Q: What does transition-state theory on HSE06-D3(BJ)//r²SCAN+rVV10 give for the reaction RuCp2 → Ru(C5H5)* + C5H5* (RuCp2 = bis(cyclopentadienyl)ruthenium) on a-Al2O3 with a surface OH coverage of 7.2 per nm² (supercell area 1.11 nm², p_gas = 10 Pa) (remark: r2SCAN+rVV10 missed its lab check on sticking probabilities; a higher saddle may lie on the way; one patch of a glass that a learned potential made; the saddle covers only part of the step; the saddle may be that of another motion; the slab has a lower form; with estimated vibrations)?
A: The log10 of the forward rate constant from the adsorbed state (s⁻¹) at 250 °C is -20.9.

Q: What does DFT-PBEsol give for the fcc Cu(111) / 12 Si atoms per nm² / fcc Cu(111) junction (listed from the bottom up, close-packed rows parallel, the two leads twinned) (remark: the same calculation in r2SCAN missed its lab check; an idealized interface; the parted faces rebuild; a lower structure may exist)?
A: The W_sep,min is 2.53 J/m2.

Task: estimate the r²SCAN with HSE06 band edges result for Si on Zn's site in ZnInGaO4 (space group R3m) (in the growth that favours it most, with chemical potentials relative to the elements of -3.15 eV for Si and -0.21 eV for Zn) (remark: not checked against measurements).
Answer: ΔEf(q = +2) with the Fermi energy at the VBM -5.21 eV and E_form (EF at midgap) -2.18 eV

Q: What does PBEsol ΔSCF on r²SCAN geometries give for a F interstitial adjacent to N substituting for C in 4H-SiC (4H polytype, charge 0, on the C site with 4 Si at 1.89 Å, atom: F with 3 Si at 1.80 to 1.98 Å, 1 N at 2.21 Å and 4 C at 2.26 to 2.29 Å, part of the defect) (remark: such values missed their lab check, which had only other elements)?
A: The F 1s core-level binding energy shift relative to substitutional F on the C site in charge state +1 is -1.57 eV.

Q: What does transition-state theory on RPBE give for Ni adatom on Ni(1 ML)/Co(0001), pseudomorphic (remark: not checked against measurements; the added element's arrangement is assumed; only a scale, as the barrier is under 3 kT)?
A: The hopping rate per path in the easiest direction at 100 °C is 1.3e+11 s⁻¹, the hopping rate per path in the easiest direction at 250 °C is 2.8e+11 s⁻¹ and the hopping rate per path in the easiest direction at 400 °C is 4.5e+11 s⁻¹.

Q: What does DFT-r2SCAN give for a Zn atom (bonded to 4 O; 3.86 Å from the defect) at interstitial H (charge -1; as H on metal; nearest metals Zn at 1.7 Å, Zn at 1.7 Å, In at 2.8 Å, Ga at 3.0 Å and Zn at 3.4 Å) in amorphous In-Ga-Zn oxide (In:Ga:Zn = 1:1:4) (remark: such values missed their lab check; a learned potential made the glass; usually not the lowest form at this charge)?
A: The C_Q(⁶⁷Zn) is 20.5 MHz and the EFG asymmetry parameter η is 0.64.

Q: What does harmonic transition-state theory on optB88-vdW//rev-vdW-DF2 give for the reaction I2* → 2 I* on Al-terminated θ-CuAl2(001) (remark: the same calculation in rev-vdW-DF2 missed its lab check on barriers; the path may rise further; only an estimate, as no saddle converged; a reactant or product has no intact minimum)?
A: The log10 of the site-normalized backward rate constant in s⁻¹ at unit coverages, 300 °C is -3.1.

Task: estimate the PBE0-D3(BJ)//ωB97X-D3(BJ) result for the separation of gas-phase Mn(O2CH) into neutral Mn and O2CH fragments (remark: not checked against measurements).
Answer: bond dissociation energy at 0 K 3.86 eV

Task: estimate the DFT-PBEsol result for a superlattice of alternating (111) layers of rock-salt MgO and CaO (alternating 1 and 1 cation layers, zero-stress cell, space group R-3m, pseudocubic axes a ≤ b ≤ c, single domain, 0 K, constant strain) (remark: not checked against measurements; r2SCAN+rVV10 misses the rise in permittivity seen in real (Be,Mg)O films).
Answer: mean static dielectric constant ε0 13.5, static permittivity ε⊥ perpendicular to the layers 13.5, εs along a 13.5, zero-frequency dielectric constant for E ∥ b 13.5 and total (ionic + electronic) dielectric constant in the c direction 13.5

Q: What does transition-state theory on r²SCAN+rVV10 (no better than guessing on published processes) give for the initial uptake of bis(ethylcyclopentadienyl)ruthenium after the inhibitor hexamethyldisilazane (100 Pa; a layer with a one-molecule gap in each cell wherever it stays, which leaves SiOCH with none) on bare Ru(0001) versus methylated amorphous SiO2 (a model of SiOCH), with 2.8 Si-CH3 and 1.4 OH per nm² (p_precursor = 10 Pa) (remark: this method missed its lab check on sticking probabilities; first steps on ideal surfaces, not a film's selectivity; one patch of a glass that a learned potential made; the limits are for a further step that takes 1 s or no time; the slab may have a lower form; this approach missed its lab check on selectivity; uptake on Ru(0001) may be too high; uptake on SiOCH may be too high)?
A: The lower bound on log10(r_uptake on Ru(0001) / r_uptake on SiOCH) at 150 °C is 18.8 and the log10(uptake rate on Ru(0001) / uptake rate on SiOCH) at 150 °C, upper limit is 22.8.

Task: estimate the HSE06 on r²SCAN geometries result for an O atom (bonded to 1 Ga and 2 Zn at 1.90 to 1.96 Å) in amorphous Ga-Zn oxide (Ga:Zn = 1:5) (defect-free, quenched sample 2) (remark: such values missed their lab check; a learned potential made the glass).
Answer: ¹⁷O quadrupolar coupling constant C_Q 5.94 MHz

Task: estimate the PBE0-D3(BJ)//ωB97X-D3(BJ) result for gaseous TaCl(NMe2) (name: chloro(dimethylamido)tantalum) (remark: a ground state's spin is unsure).
Answer: quartet-state electronic energy with respect to the doublet state -0.08 eV